Computed values

WSe2 (2H, freestanding monolayer, 4% biaxial tension) with Mo in place of one W atom / rev-vdW-DF2 (remark: not checked against measurements) / formation energy when neutral (from bcc Mo and bcc W): -0.40 eV